Relaxed structures from a DFT study of these cases:
- the reaction La(SCH3)* + F* + CH3SH(g) → La(SCH3)2* + HF(g) at a top La atom (originally bonded to 9 F) on LaF3(0001)
- the reaction La(SCH3)2* + F* → La vacancy + LaF(SCH3)2(g) at a top La atom (originally bonded to 9 F) on LaF3(0001)
- the reaction La* + 3 F* → La vacancy + LaF3(g) at a top La atom (originally bonded to 9 F) on LaF3(0001)
- the reaction La* + 3 F* + 2 CH3SH(g) → La vacancy + LaF(SCH3)2(g) + 2 HF(g) at a top La atom (originally bonded to 9 F) on LaF3(0001)
- the etch reaction LaF3(s) + 2 CH3SH(g) → LaF(SCH3)2(g) + 2 HF(g) of bulk LaF3 (P-3c1)
- a top La atom (originally bonded to 9 F) carrying 1 SCH3 (the surface has 1 F fewer) on LaF3(0001)
- a top La atom (originally bonded to 9 F) carrying 2 SCH3 (the surface has 2 F fewer) on LaF3(0001)

They can include metastable forms and reference structures, such as a clean host or a free molecule. Learned potentials proposed many of the starting structures, and made any amorphous part.

A slab (2 C, 79 F, 6 H, 27 La and 2 S atoms), relaxed in r2SCAN+rVV10 with the first 24 atoms held:
116
Lattice="12.3864 0 0 6.1932 10.727 0 0 0 30" pbc="T T F"
F 9.851 0.834 6.003
F 6.738 0.966 6.004
F 1.99 1.778 6.003
F 3.66 4.408 6.004
F 12.938 4.535 6
F 8.18 5.353 6.004
F 9.845 7.982 6
F 6.738 8.114 6.003
F 14.376 8.937 6
F 10.323 3.577 6.57
F 16.513 7.152 6.57
F 10.322 10.725 6.57
F 0 0 7.025
F 6.193 3.575 7.03
F 12.386 7.151 7.018
La 8.314 2.275 7.205
La 4.007 2.389 7.205
La 12.455 2.486 7.204
La 14.505 5.848 7.205
La 10.198 5.968 7.205
La 6.259 6.062 7.205
La 8.312 9.424 7.204
La 16.392 9.543 7.204
La 12.455 9.638 7.205
F 14.443 3.572 8.006
F 8.256 7.159 8.013
F 14.458 10.724 8.009
F 2.278 0.898 8.406
F 5.84 1.165 8.436
F 10.469 1.519 8.413
F 8.463 4.471 8.403
F 12.021 4.717 8.413
F 4.277 5.085 8.423
F 14.666 8.053 8.41
F 5.832 8.311 8.408
F 10.464 8.683 8.42
F 8.129 2.119 9.617
F 12.663 2.34 9.612
F 3.948 2.63 9.608
F 14.296 5.699 9.588
F 6.484 5.973 9.597
F 10.179 6.213 9.582
F 8.082 9.335 9.618
F 12.69 9.541 9.6
F 16.404 9.789 9.628
F 4.152 0.011 10.388
F 10.306 3.58 10.378
F 4.12 7.129 10.351
La 2.112 1.189 10.834
La 10.284 1.233 10.846
F 6.185 3.578 10.806
La 12.377 4.729 10.832
La 8.287 4.792 10.816
La 6.165 8.289 10.832
La 10.29 8.369 10.84
La 14.491 8.351 10.828
La 6.21 1.153 10.883
La 4.077 4.773 10.855
F 12.39 7.156 10.855
F 18.571 10.72 11.011
F 8.248 7.178 11.248
F 14.43 3.556 11.311
F 14.471 10.711 11.332
F 10.429 5.739 12.009
F 14.621 6.145 12.014
F 12.121 9.581 12.044
F 4.233 2.163 12.07
F 12.083 2.506 12.058
F 8.357 2.581 12.085
F 5.896 5.998 12.056
F 16.565 9.167 12.089
F 8.526 9.739 12.081
F 8.177 5.233 13.161
F 10.326 0.879 13.258
F 1.821 1.359 13.269
F 3.843 4.534 13.329
F 12.571 4.92 13.277
F 10.305 8.077 13.303
F 6.516 8.415 13.274
F 14.191 8.394 13.274
F 6.493 1.103 13.362
F 4.163 0.06 13.745
F 10.219 3.552 13.662
F 4.179 7.076 13.761
F 6.193 3.624 14.172
La 10.283 5.823 14.427
La 14.498 6.02 14.425
La 3.994 2.374 14.477
La 8.289 2.359 14.523
La 12.192 2.417 14.452
La 6.288 6.066 14.459
La 16.544 9.354 14.483
La 12.299 9.536 14.454
La 8.4 9.637 14.489
F 14.526 10.602 14.834
F 14.259 3.564 14.889
F 12.347 7.122 14.918
F 6.191 10.71 14.873
F 8.342 7.24 15.039
F 8.481 4.529 15.566
F 2.552 0.905 15.733
F 10.278 1.77 15.713
F 11.683 4.417 15.698
F 14.989 7.97 15.714
F 5.715 8.053 15.731
F 10.362 9.045 15.739
S 6.004 1.192 16.285
S 4.269 4.944 16.281
H 4.213 6.791 17.818
H 4.36 0.504 17.892
C 5.222 1.167 17.927
C 4.168 5.709 17.931
H 4.9 2.175 18.187
H 3.233 5.428 18.41
H 5.002 5.368 18.542
H 5.936 0.811 18.665

A slab (2 C, 79 F, 6 H, 27 La and 2 S atoms), relaxed in r2SCAN+rVV10 with the first 24 atoms held:
116
Lattice="12.3864 0 0 6.1932 10.727 0 0 0 30" pbc="T T F"
F 9.851 0.834 6.003
F 6.738 0.966 6.004
F 1.99 1.778 6.003
F 3.66 4.408 6.004
F 12.938 4.535 6
F 8.18 5.353 6.004
F 9.845 7.982 6
F 6.738 8.114 6.003
F 14.376 8.937 6
F 10.323 3.577 6.57
F 16.513 7.152 6.57
F 10.322 10.725 6.57
F 0 0 7.025
F 6.193 3.575 7.03
F 12.386 7.151 7.018
La 8.314 2.275 7.205
La 4.007 2.389 7.205
La 12.455 2.486 7.204
La 14.505 5.848 7.205
La 10.198 5.968 7.205
La 6.259 6.062 7.205
La 8.312 9.424 7.204
La 16.392 9.543 7.204
La 12.455 9.638 7.205
F 14.448 3.577 8.017
F 8.259 7.151 8.021
F 14.452 10.725 8.021
F 2.278 0.913 8.428
F 5.834 1.144 8.416
F 10.464 1.52 8.412
F 8.489 4.477 8.41
F 12.032 4.714 8.399
F 4.261 5.095 8.421
F 14.664 8.064 8.411
F 5.834 8.3 8.396
F 10.461 8.687 8.41
F 8.098 2.15 9.604
F 12.662 2.354 9.621
F 4.004 2.644 9.612
F 14.273 5.741 9.607
F 6.475 5.926 9.581
F 10.243 6.223 9.583
F 8.084 9.319 9.595
F 12.657 9.501 9.617
F 16.416 9.788 9.62
F 4.132 7.142 10.328
F 4.123 0.019 10.376
F 10.325 3.569 10.363
La 6.184 1.149 10.845
La 10.296 1.229 10.844
La 12.365 4.731 10.823
La 8.297 4.787 10.826
La 6.181 8.298 10.813
La 14.506 8.348 10.835
La 10.299 8.38 10.834
La 2.1 1.215 10.88
F 6.196 3.574 10.938
La 4.103 4.793 10.855
F 12.399 7.16 10.979
F 6.191 10.723 10.986
F 8.264 7.162 11.223
F 14.447 3.593 11.31
F 14.454 10.716 11.27
F 10.345 5.693 12.008
F 5.933 6.042 12.009
F 8.495 9.727 12.043
F 4.196 2.155 12.074
F 12.16 2.451 12.095
F 8.455 2.608 12.055
F 14.724 6.166 12.056
F 16.585 9.187 12.089
F 12.071 9.635 12.081
F 10.123 0.865 13.233
F 12.544 5.098 13.196
F 6.565 8.293 13.221
F 6.504 1.226 13.268
F 8.115 5.054 13.251
F 10.237 8.058 13.291
F 14.198 8.526 13.293
F 1.886 1.293 13.364
F 4.217 4.576 13.352
F 10.374 3.528 13.67
F 4.097 0.054 13.756
F 16.505 7.137 13.773
La 10.333 5.806 14.428
La 6.173 6.059 14.414
La 14.431 6.085 14.449
La 8.351 9.503 14.442
La 4.176 2.37 14.487
La 8.418 2.373 14.46
La 12.343 2.405 14.526
F 14.414 3.663 14.484
La 16.453 9.412 14.496
La 12.251 9.66 14.497
F 18.521 10.649 14.543
F 6.325 3.568 14.651
F 12.326 7.225 14.92
F 8.307 7.122 15.034
F 14.422 10.705 15.036
F 11.976 4.512 15.635
F 5.675 0.975 15.721
F 10.39 1.669 15.68
F 8.858 4.382 15.671
F 5.718 8.108 15.663
F 10.32 9.036 15.737
F 14.944 8.033 15.753
S 2.19 1.086 16.309
S 4.113 5.015 16.315
H 4.18 6.924 17.776
H 3.823 0.253 17.859
C 2.957 0.905 17.949
C 4.185 5.847 17.934
H 3.269 1.882 18.314
H 3.321 5.56 18.53
H 5.094 5.556 18.457
H 2.238 0.472 18.641

A slab (2 C, 79 F, 6 H, 27 La and 2 S atoms), relaxed in r2SCAN+rVV10 with the first 24 atoms held:
116
Lattice="12.3864 0 0 6.1932 10.727 0 0 0 30" pbc="T T F"
F 9.851 0.834 6.003
F 6.738 0.966 6.004
F 1.99 1.778 6.003
F 3.66 4.408 6.004
F 12.938 4.535 6
F 8.18 5.353 6.004
F 9.845 7.982 6
F 6.738 8.114 6.003
F 14.376 8.937 6
F 10.323 3.577 6.57
F 16.513 7.152 6.57
F 10.322 10.725 6.57
F 0 0 7.025
F 6.193 3.575 7.03
F 12.386 7.151 7.018
La 8.314 2.275 7.205
La 4.007 2.389 7.205
La 12.455 2.486 7.204
La 14.505 5.848 7.205
La 10.198 5.968 7.205
La 6.259 6.062 7.205
La 8.312 9.424 7.204
La 16.392 9.543 7.204
La 12.455 9.638 7.205
F 14.445 3.571 8.006
F 8.256 7.159 8.013
F 14.457 10.724 8.011
F 2.279 0.898 8.409
F 5.835 1.166 8.427
F 10.471 1.518 8.415
F 8.461 4.474 8.398
F 12.024 4.721 8.41
F 4.279 5.082 8.428
F 14.665 8.052 8.41
F 5.832 8.31 8.408
F 10.463 8.684 8.419
F 8.126 2.126 9.607
F 12.667 2.348 9.614
F 3.949 2.627 9.618
F 14.299 5.696 9.591
F 6.483 5.979 9.6
F 10.177 6.213 9.58
F 8.083 9.332 9.619
F 12.683 9.542 9.598
F 16.409 9.786 9.625
F 4.149 0.012 10.392
F 10.31 3.583 10.367
F 4.119 7.128 10.355
La 2.115 1.198 10.838
La 10.282 1.235 10.844
F 6.185 3.582 10.8
La 12.375 4.73 10.83
La 8.29 4.793 10.811
F 12.39 7.155 10.844
La 6.164 8.291 10.828
La 10.286 8.367 10.838
La 14.49 8.354 10.824
La 6.203 1.16 10.867
La 4.076 4.773 10.866
F 18.572 10.724 11.01
F 14.427 3.563 11.322
F 8.245 7.18 11.25
F 14.471 10.71 11.299
F 10.425 5.748 12.008
F 14.618 6.162 12.023
F 12.109 9.557 12.046
F 4.245 2.177 12.095
F 12.071 2.499 12.063
F 8.379 2.601 12.069
F 5.887 5.984 12.066
F 16.574 9.174 12.088
F 8.526 9.76 12.083
F 8.163 5.227 13.156
F 10.271 0.88 13.27
F 6.588 1.049 13.273
F 1.828 1.39 13.27
F 12.568 4.925 13.272
F 10.264 8.095 13.305
F 6.529 8.394 13.27
F 14.214 8.444 13.282
F 3.836 4.535 13.354
F 10.227 3.56 13.668
F 4.174 0.102 13.767
F 4.176 7.073 13.764
F 6.172 3.549 14.244
La 10.277 5.83 14.423
La 14.48 6.043 14.431
La 12.32 9.602 14.441
La 8.303 2.327 14.518
La 3.94 2.389 14.528
La 12.186 2.424 14.457
La 6.286 6.043 14.469
La 16.546 9.341 14.484
La 8.402 9.627 14.48
F 6.184 10.704 14.827
F 14.233 3.581 14.908
F 12.338 7.164 14.888
F 14.543 10.585 14.948
F 8.34 7.237 15.057
F 8.469 4.528 15.549
F 2.492 0.9 15.729
F 10.299 1.777 15.729
F 11.685 4.445 15.698
F 5.725 8.045 15.724
F 14.984 7.974 15.73
F 10.384 9.092 15.731
S 6.049 1.342 16.33
S 4.223 4.972 16.262
H 13.162 10.039 17.308
C 6.174 0.019 17.575
H 11.417 10.223 17.658
H 4.289 6.7 17.926
C 4.202 5.616 17.962
H 3.268 5.338 18.446
H 6.439 0.456 18.535
H 5.035 5.193 18.52

A slab (2 C, 79 F, 6 H, 27 La and 2 S atoms), relaxed in r2SCAN+rVV10 with the first 24 atoms held:
116
Lattice="12.3864 0 0 6.1932 10.727 0 0 0 30" pbc="T T F"
F 9.851 0.834 6.003
F 6.738 0.966 6.004
F 1.99 1.778 6.003
F 3.66 4.408 6.004
F 12.938 4.535 6
F 8.18 5.353 6.004
F 9.845 7.982 6
F 6.738 8.114 6.003
F 14.376 8.937 6
F 10.323 3.577 6.57
F 16.513 7.152 6.57
F 10.322 10.725 6.57
F 0 0 7.025
F 6.193 3.575 7.03
F 12.386 7.151 7.018
La 8.314 2.275 7.205
La 4.007 2.389 7.205
La 12.455 2.486 7.204
La 14.505 5.848 7.205
La 10.198 5.968 7.205
La 6.259 6.062 7.205
La 8.312 9.424 7.204
La 16.392 9.543 7.204
La 12.455 9.638 7.205
F 14.448 3.573 8.01
F 8.256 7.157 8.014
F 14.454 10.722 8.006
F 2.274 0.894 8.418
F 5.846 1.166 8.433
F 10.469 1.519 8.409
F 8.463 4.469 8.413
F 12.022 4.721 8.416
F 4.279 5.086 8.391
F 14.658 8.058 8.407
F 5.838 8.315 8.407
F 10.472 8.672 8.413
F 8.143 2.109 9.62
F 12.655 2.344 9.609
F 3.961 2.62 9.609
F 14.306 5.71 9.58
F 6.473 5.971 9.596
F 10.173 6.201 9.596
F 8.104 9.316 9.631
F 12.682 9.552 9.62
F 16.39 9.789 9.618
F 4.124 7.14 10.347
F 4.146 0.007 10.369
F 10.312 3.578 10.411
La 10.292 1.224 10.842
F 6.185 3.567 10.771
La 12.384 4.729 10.839
La 4.086 4.782 10.793
La 8.286 4.787 10.835
F 12.386 7.167 10.832
La 6.18 8.279 10.824
La 10.285 8.373 10.835
La 14.493 8.359 10.823
La 6.208 1.149 10.881
La 2.117 1.201 10.86
F 6.198 10.707 10.973
F 14.438 3.562 11.249
F 8.258 7.172 11.243
F 14.464 10.709 11.337
F 10.478 5.73 12.048
F 14.581 6.184 12.006
F 4.268 2.08 12.093
F 12.113 2.441 12.063
F 8.341 2.601 12.091
F 5.909 5.942 12.051
F 16.611 9.192 12.07
F 12.057 9.587 12.09
F 8.535 9.809 12.126
F 3.762 4.473 13.147
F 10.219 0.885 13.249
F 8.185 5.266 13.182
F 6.581 8.306 13.246
F 1.918 1.528 13.341
F 12.671 4.794 13.289
F 10.204 8.066 13.29
F 14.248 8.475 13.273
F 6.521 1.059 13.388
F 10.265 3.554 13.676
F 4.2 7.076 13.688
F 4.113 0.1 13.995
F 6.215 3.603 14.147
La 14.578 5.995 14.406
La 8.353 2.303 14.521
La 4.03 2.49 14.503
La 12.269 2.457 14.467
La 10.279 5.824 14.459
La 6.232 6.006 14.464
La 16.541 9.358 14.453
La 8.385 9.494 14.526
La 12.312 9.549 14.484
F 6.211 10.684 14.659
F 12.404 7.099 14.773
F 14.551 10.555 14.947
F 14.35 3.667 15.079
F 8.31 7.153 15.127
F 4.296 5.038 15.544
F 8.505 4.454 15.573
F 10.365 1.715 15.698
F 11.7 4.444 15.723
F 15.055 7.896 15.705
F 5.732 8.058 15.679
F 10.433 8.844 15.72
S 6.064 1.303 16.297
S 2.484 0.886 16.559
H 12.463 1.088 16.984
H 13.302 2.672 17.127
C 0.985 1.597 17.316
C 5.797 1.132 18.086
H 4.81 0.701 18.247
H 1.042 1.47 18.396
H 6.566 0.49 18.509
H 5.848 2.113 18.554

A molecule (2 C, 1 F, 6 H, 1 La and 2 S atoms), relaxed in r2SCAN+rVV10:
12
pbc="F F F"
La 0.816 0.938 0.012
F 0.663 3.023 -0.165
S -1.417 -0.468 -0.504
C -2.243 0.994 -1.229
H -2.508 0.789 -2.265
H -1.616 1.895 -1.216
H -3.149 1.218 -0.669
S 2.741 -0.23 1.462
C 1.829 -1.784 1.188
H 2.466 -2.508 0.684
H 1.495 -2.199 2.137
H 0.923 -1.668 0.564

A molecule (2 C, 1 F, 6 H, 1 La and 2 S atoms), relaxed in r2SCAN+rVV10:
12
pbc="F F F"
La -1.429 1.257 0.333
F -3.138 2.456 0.441
S -1.347 -1.093 1.659
C -0.603 -1.743 0.128
H 0.405 -2.109 0.313
H -1.215 -2.554 -0.263
H -0.513 -0.998 -0.688
S 0.54 1.827 -1.419
C 1.642 0.892 -0.309
H 2.459 1.531 0.022
H 2.053 0.022 -0.819
H 1.146 0.512 0.604
